First-principles data

At the r²SCAN level, LiLu$_2$Ir [Fm$\bar{3}$m] shows an interband ε2 (3 eV) of 10 and an interband ε2 (5 eV) of 10.
At the r²SCAN level, SrAg$_{10}$Zn$_2$ [Fmmm] shows an interband ε2 (3 eV) of 2.5 and an interband ε2 (5 eV) of 4.0.
According to r²SCAN, La$_2$Ni$_2$Ge$_3$ [Cmcm] has an interband ε2 (3 eV) of 14 and an interband ε2 (5 eV) of 11.
At the r²SCAN level, Ga$_4$Al$_5$ [Cmmm] shows an interband ε2 (0.5 eV) of 167, an interband ε2 (0.75 eV) of 102, an interband ε2 (1 eV) of 59, an interband ε2 (1.25 eV) of 60, an interband ε2 (1.5 eV) of 53 and an interband ε2 (2 eV) of 26.